Simulation summary

A phosphorus–hydrogen defect pair (P_C–H_i) in 4H-SiC (on the quasi-cubic site of C, net spin 1 μB at charge +1 and 0 μB at charge 0, in a metastable form at charge +1) was studied in HISS (remark: one charge is never the lowest (negative U); such values missed their lab check), where its vertical emission energy if radiative (electron capture at charge +1) equals 2.16 eV, its vertical photoionization energy (electron release from charge 0) equals 3.63 eV, its vertical emission energy if radiative (hole capture at charge 0) equals 0.06 eV and its vertical photoionization energy (hole release from charge +1) equals 1.52 eV.